Calculated properties

PET-OMat-S+D3(BJ) (machine-learned potential) gives Ta₂O₅ (Cmmm) (+0.5% biaxial strain in the (001) plane) a ΔE vs. the undeformed cell of 1.244 meV atom⁻¹ and an average of the two in-plane principal stresses (tension taken as positive) of 2.792 GPa.

PBE+D2 gives TiO2 (P3221) (+0.8% biaxial strain in the (0001) plane) a ΔE vs. the undeformed cell of 0.433 meV atom⁻¹ and an average of the two in-plane principal stresses (tension taken as positive) of 0.522 GPa.

PET-OMAD-S (machine-learned potential) predicts that C54 TiSi₂ (Fddd) (+1.5% biaxial strain in the (001) plane) has a ΔE vs. the undeformed cell of 5.362 meV atom⁻¹ and an average of the two in-plane principal stresses (tension taken as positive) of 4.051 GPa.

GGA-PBE gives Ga₂InAs₃ (Imm2) (+0.5% biaxial strain in the (010) plane) a ΔE vs. the undeformed cell of 0.418 meV atom⁻¹ and an average of the two in-plane principal stresses (tension taken as positive) of 0.578 GPa.

MACE-MPA-0 (machine-learned potential) gives Nb₈AsP₇ (C2) (+4.5% shear strain between [100] and [010]) a ΔE vs. the undeformed cell of 9.601 meV atom⁻¹ and a shearing stress of 4.356 GPa.

DFT-LDA predicts that GaInAsBi (P3m1) (-1% biaxial strain in the (11-20) plane) has a ΔE vs. the undeformed cell of 1.923 meV atom⁻¹ and an average of the two in-plane principal stresses (tension taken as positive) of -0.968 GPa.

CHGNet 0.3.0+D3(BJ) (machine-learned potential) predicts that AlGaSb₂ (R3m) (+3.38% shear strain between [1-100] and [11-20]) has a ΔE vs. the undeformed cell of 0.531 meV atom⁻¹ and a shearing stress of 0.168 GPa.

PBE+D3(BJ) gives gray As (R-3m) (+2.4% uniaxial strain along [1-100], other dimensions held) a ΔE vs. the undeformed cell of 5.841 meV atom⁻¹ and a σ_uniaxial (tensile > 0) of 3.656 GPa.